First-principles data

| Crystal | Symmetry | System | Method | Remark | Result |
|---|---|---|---|---|---|
| baddeleyite-type HfO2 | - | (C_{O} + W_{Hf}) complex, in its lowest form at each charge | r2SCAN meta-GGA | the supercell may bias an open shell's anisotropy; not checked against measurements | lowest principal value of the elastic dipole tensor for q = -1, E_F = E_VBM (positive = expansive) -3.8 eV; intermediate principal component of the defect elastic dipole in charge state -1, Fermi energy at the valence-band maximum, positive for a defect that expands the host 5.7 eV; P_1 in the -1 charge state for E_F = E_v (elastic dipole principal values ordered P_1 ≥ P_2 ≥ P_3, positive for dilatation of the crystal) 8.7 eV |
| 4H-SiC | P63mc | vanadium (V, which isn't a vacancy) on Si's site next to a vacancy of C, in its lowest form at each charge | r2SCAN meta-GGA | not checked against measurements | lowest principal value of the elastic dipole tensor for q = +1, E_F = E_VBM (positive = expansive) -6.2 eV; intermediate principal component of the defect elastic dipole in charge state +1, Fermi energy at the valence-band maximum, positive for a defect that expands the host 3.0 eV; P_1 in the +1 charge state for E_F = E_v (elastic dipole principal values ordered P_1 ≥ P_2 ≥ P_3, positive for dilatation of the crystal) 3.0 eV |